HSE06 hybrid DFT predicts that monoclinic Na3TeCl7 (Cm) has a computed least direct gap of 3.85 eV, a computed band gap with spin-orbit coupling of 3.38 eV and a computed least direct gap with spin-orbit coupling of 3.55 eV.
r2SCAN meta-GGA predicts that orthorhombic Hf3Pd4Si4 (Immm) has an elastic constant (C11) of 283 GPa, an elastic constant (C12) of 134 GPa, an elastic constant (C13) of 120 GPa, an elastic constant (C22) of 289 GPa, an elastic constant (C23) of 111 GPa and an elastic constant (C33) of 332 GPa.
r²SCAN+rVV10 predicts that trigonal LiInZrBr6 (P-31c) has a mean Bader basin volume (Li) of 3.8 Å³, a mean Bader basin volume (In) of 30.0 Å³, a mean Bader basin volume (Zr) of 12.8 Å³ and a mean Bader basin volume (Br) of 38.8 Å³.
r2SCAN meta-GGA predicts that SrSF (C2/m) has a hydrostatic bulk modulus of 49.2 GPa.
r2SCAN meta-GGA predicts that rhombohedral InNb3(PO4)6 (R3) has an electron mass (in the ab plane) of 6.5 m_e and an electron mass (along c) of 7.2 m_e.
r²SCAN+rVV10 gives trigonal RbBaBiBr6 (P-31c) a mean Bader basin volume (Rb) of 29.6 Å³, a mean Bader basin volume (Ba) of 29.1 Å³, a mean Bader basin volume (Bi) of 21.9 Å³ and a mean Bader basin volume (Br) of 45.0 Å³.
r2SCAN meta-GGA predicts that monoclinic Lu6Ge4O17 (P2/c) has a mean electron effective mass of 0.43 m_e.
r2SCAN meta-GGA gives CoPdSb (P4/nmm) an electrons per atom (filled shells, Sb 5p) of 3.4 and a band centre from the Fermi level (filled shells, Sb 5p) of -4.44 eV.
HSE06 with spin–orbit coupling predicts that AgCd2GaO4 (I-42m) has a hole mass in the heaviest direction of 28 m_e, a hole density of states mass of 7.4 m_e and an effective density of valence states at 300 K of 5.1e+20 per cm³.
r²SCAN+rVV10 gives monoclinic CsMgSbTe3 (P21/m) a band centre from the valence band top (filled shells, Te 5s) of -10.42 eV, an electrons per atom (filled shells, Te 5p) of 4.8 and a band centre from the valence band top (filled shells, Te 5p) of -1.80 eV.
r2SCAN meta-GGA gives cubic MgInCr4Se8 (F-43m) a mean Bader charge (Mg) of 1.64 e, a mean Bader charge (In) of 1.08 e, a mean Bader charge (Cr) of 1.26 e and a mean Bader charge (Se) of -0.97 e.
r²SCAN+U predicts that Sr2La6Cu3TiO16 (Cmmm) has a quadrupole coupling size (Ti) of 34.9 MHz and a highest NQR line (Ti) of 7.47 MHz.
r2SCAN meta-GGA gives V4Ru5Pd (P4/mmm) a reflectance (450 nm) of 65 %, a reflectance (550 nm) of 63 %, a reflectance (633 nm) of 64 % and a reflectance (650 nm) of 64 %.
r²SCAN+U predicts that orthorhombic Ni2CrO2(BO3) (Pbam) has a mean Bader basin volume (Ni) of 8.6 Å³, a mean Bader basin volume (Cr) of 7.7 Å³, a mean Bader basin volume (B) of 1.6 Å³ and a mean Bader basin volume (O) of 11.4 Å³.
r²SCAN with spin–orbit coupling gives Rb2Au2ZrSe4 (C222) a valence spin splitting of 20 meV, a valence spin splitting coefficient α of 0.37 eV Å and a conduction spin splitting of 0.00 meV.
r2SCAN meta-GGA predicts that the 119Sn Mössbauer parameters of cubic SnSi23 (Pm-3n) has an isomer shift against CaSnO3 or SnO2 (Sn) of 3.23 mm/s and a quadrupole splitting (Sn) of 0.00 mm/s.